First-principles data

| crystal | symmetry | system | functional | remark | result |
|---|---|---|---|---|---|
| ordered CdPbSe0.5S1.5 | C2 | - | TASK | - | CBM effective mass 0.20 mₑ |
| YCu4Ga2 | I4/mmm | - | GGA-PBEsol | - | heat of formation -0.3 eV atom⁻¹ |
| LaTa2Ir2 | I4/mmm | - | TM | - | cell volume per atom 21 Å3/atom |
| MgTl2SiTe4 | I-42m | +3% uniaxial strain along [100] | AM05 | - | cell volume per atom 31 Å3/atom |
| Ti2TaMo3 | Cmmm | -1% [100] uniaxial strain | r2SCAN+SOC | - | average DOS within approximately ±0.2 eV of the Fermi level 1.463 states/eV per atom; energy relative to the unstrained structure 0.379 meV per atom; uniaxial stress σ (positive in tension) -0.665 GPa |
| La2ScSbTe6 | Cm | - | r2SCAN+D3(BJ)-ATM | - | cell volume per atom 36 Å3/atom |
| MgSc2Zn | Fm-3m | - | SevenNet-l3i5 (machine-learned potential) | - | heat of formation -0.2 eV atom⁻¹ |
| Mn2GaSi | P4/mmm | - | PET-OMat-S (machine-learned potential) | - | Hill shear modulus 46.90 GPa; aggregate Young's modulus Y (VRH) 127.1 GPa; C11 313.4 GPa; C12 96.30 GPa; C13 100.2 GPa; C33 161.4 GPa |
| RbNa2BN2 | I4/mmm | - | PBEsol+D3(BJ) | without LO-TO splitting | highest Γ-point phonon frequency 1682 cm-1 |
| Sc3Ag2Zn | P4/mmm | - | GGA-PBEsol | - | bulk modulus B_0 89 GPa |
| CaTi2Ir2 | I4/mmm | external pressure of 2.5 GPa | optB88-vdW | - | average DOS within approximately ±0.2 eV of the Fermi level 0.831 states/eV per atom |
| ordered Al0.5Ga0.5TaO4 | Cm | - | HSE | - | calculated bandgap 5.7 eV |
| LaAuZn2Sn | I4mm | - | HSE | - | min. optical phonon freq. at Γ (imag. as negative) 41.32 cm-1 |
| KAlS2 | R-3m | - | PET-OMAD-S (machine-learned potential) | without LO-TO splitting | highest Γ-point phonon frequency 422 cm-1 |
| InGaBAlAs4 | Pm | - | GGA-PBEsol | - | elastic Debye temperature θ_D 338.9 K |
| NaCuSe | Cmcm | external pressure of 6 GPa | r2SCAN+D3(BJ)-ATM | - | ε_s 10 |